Cd3AgCl8 (space group C2/m)
functional: HSE06
remark: without spin-orbit coupling
in-plane averaged me* (HSE06): 1.29 m₀